First-principles data

CaGaI3 (space group C2/m) was studied in LDA (remark: doubtful: it includes the strain energy of another functional's geometry), where its formation energy equals -1.37 eV atom⁻¹.